{"compound": "MnAl", "space_group": "P4/mmm", "system": "ferromagnetic alignment", "method": "HSEsol", "DOS near EF (about ±0.4 eV) [states/eV per atom]": 0.453, "spin polarisation near the Fermi level [%]": -45.65, "maximum atom-resolved spin moment [μB]": 3.398, "measured": "MnAl (τ, P4/mmm): ordered moment 1.94 μB (for Mn)"}
{"compound": "MoPd2", "space_group": "Fmmm", "system": "in the CrPd2 lattice", "method": "DFT (PBEsol)", "DOS near EF (about ±0.4 eV) [states/eV per atom]": 0.714}
{"compound": "Nb2AsP", "space_group": "Cm", "system": "-1.5% [001] uniaxial strain", "method": "LAK", "DOS near EF (about ±0.4 eV) [states/eV per atom]": 0.228}
{"compound": "Pt4S5Te3", "space_group": "Pm", "system": "under +4.5% shear between [100] and [010]", "method": "HSE06+D3(BJ)", "DOS near EF (about ±0.4 eV) [states/eV per atom]": 0.140}
{"compound": "Ag2CdPbSSe3", "space_group": "Amm2", "method": "DFT (r2SCAN)", "DOS near EF (about ±0.4 eV) [states/eV per atom]": 0.454}
{"compound": "VMnFeMg", "space_group": "F-43m", "method": "DFT-LDA", "remark": "doubtful", "DOS near EF (about ±0.4 eV) [states/eV per atom]": 1.171, "spin polarisation near the Fermi level [%]": -29.90, "maximum atom-resolved spin moment [μB]": 2.673}
{"compound": "LuAg7O12", "space_group": "Im-3", "method": "MS2", "DOS near EF (about ±0.4 eV) [states/eV per atom]": 0.315}
{"compound": "CrAu6In", "space_group": "P4/mmm", "system": "spin-polarized, FM", "method": "WC", "DOS near EF (about ±0.4 eV) [states/eV per atom]": 0.434, "spin polarisation near the Fermi level [%]": 7.61, "maximum atom-resolved spin moment [μB]": 3.438}